Calculated properties

Formula; Case; Functional; Barium–bromine distance [Å]
gaseous BaBr; name: barium monobromide; ωB97X-D3(BJ); 2.774